Simulation summary

Ti₂ZrSr₃O₉ in #65 by r²SCAN => electron effective mass 0.67 electron masses
Zn₂SSe in #156, -3% biaxial strain parallel to (0001) by HSE06@PBE => theoretical smallest direct gap 2.498 eV
Mg₂Ca₂OF₆ in #59, biaxially strained by +2% in the (001) plane, cell otherwise fixed by GGA-PBEsol => theoretical band gap 4.44 eV
SiGe₅N₈ in #6 by PBEsol+D3(BJ) => theoretical smallest direct gap 2.510 eV
GaInP₂ in #156, -1.6% biaxial strain parallel to (0001) by PBE+D3 => volume 22.7 Å³ per atom
Au2PbS3 in Cc by r²SCAN => theoretical band gap 0.45 eV
TiZrGeSi₃ in #5 by PET-MAD-S 1.6 (machine-learned potential) => shear modulus (Hill average) 81.22 GPa, Young's modulus (Hill average) 196.9 GPa
InGaPAs in R3m, -0.75% uniaxial strain along [0001] by GGA-PBEsol => theoretical band gap 0.00 eV
Pb₂CaLi in #216 by RPBE => density of states within about 0.2 eV of the Fermi level 0.454 states/eV per atom, mean Fermi velocity 6.374 10⁵ m/s, elastic constant C11 20.63 GPa, elastic constant C12 29.62 GPa, elastic constant C44 9.85 GPa
ZrI₄ in #215, biaxially strained by +2% in the (001) plane, cell otherwise fixed by rev-vdW-DF2 => mean distance to the nearest neighbour 2.694 Å, shortest distance from Zr to its first shell of neighbours 2.694 Å, longest distance from Zr to its first shell of neighbours 2.694 Å
Ruddlesden-Popper Sr2ZrO4 in I4/mmm by HSE => theoretical smallest direct gap 4.934 eV
Al₃InPAs₃ in #8 by MACE-MPA-0 (machine-learned potential) => volume 24.0 Å³ per atom
RuCuAl2 in P4/mmm by GGA-PBEsol => formation energy -0.51 eV per atom
TiBr₄ in #15 by r²SCAN+D3(BJ) => hole mass (harmonic mean over directions) 0.994 m_e
B₂AsSb in #115, -1% biaxial strain parallel to (001) by WC => energy relative to the unstrained cell 2.421 meV/atom, mean in-plane stress, positive in tension -2.466 GPa
GaAgSeTe in #9 by GLLB-SC => electron effective mass 0.07 electron masses